Simulation summary

Compound	Space group	System	Theory	Remark	Result
palladium	#225	(111) coherent twin boundary, 3% tensile strain normal to the plane, including the work done against the constant normal stress	RPBE on r²SCAN geometries	not checked against measurements	fault energy per unit area 45.7 mJ/m²
rhenium	#194	(10-12) coherent twin boundary	PBEsol on r²SCAN geometries	not checked against measurements	fault energy per unit area 715 mJ/m²
germanium	#227	ISF lying in the (111) plane, p = 2×10²⁰ cm⁻³	PBEsol on r²SCAN geometries	not checked against measurements	fault energy per unit area 69.3 mJ/m²
gallium antimonide	#216	ISF lying in the (111) plane, short supercell	PBEsol on r²SCAN geometries	the same calculation in r2SCAN missed its lab check on alloys	fault energy per unit area 44.7 mJ/m²
RuAl	Pm-3m	antiphase boundary on (110), with a shift of 1/2[1-11], after sliding sideways from the ideal structure, under 2% compressive biaxial strain in the plane	PBEsol on r²SCAN geometries	the same calculation in r2SCAN missed its lab check	fault energy per unit area 542 mJ/m²
zinc oxide	#186	(10-10) IDB*, ε∥ = +2% (biaxial, in-plane, tension positive)	PBEsol on r²SCAN geometries	not checked against measurements	fault energy per unit area 121 mJ/m²
aluminum nitride	#216	(110) antiphase boundary, after in-plane rigid-body translation from the ideal configuration	PBEsol on r²SCAN geometries	not checked against measurements	fault energy per unit area 5760 mJ/m²
indium antimonide	#216	ISF lying in the (111) plane, ε∥ = −2% (biaxial, in-plane, tension positive)	r²SCAN	not checked against measurements	fault energy per unit area 27.1 mJ/m²
gallium nitride	#186	(11-20) PSF, R = 1/2[1-101]	HSE06 on r²SCAN geometries	not checked against measurements	fault energy per unit area 998 mJ/m²
indium phosphide	#216	(110) antiphase boundary, after in-plane rigid-body translation from the ideal structure, hole concentration 10×10²⁰ cm⁻³	HSE06 on r²SCAN geometries	not checked against measurements; the cell has little or no gap	fault energy per unit area 304 mJ/m²
I2 intrinsic stacking fault on (0001) in a random hcp Ru0.75Re0.25 alloy	-	no solute enrichment or depletion	PBEsol on r²SCAN geometries	the same calculation in r2SCAN missed its lab check	fault energy 630 mJ/m²
ZnSe	F-43m	shifted antiphase boundary on (110), after sliding sideways from the ideal structure	HSE06 on r²SCAN geometries	not checked against measurements	fault energy per unit area 427 mJ/m²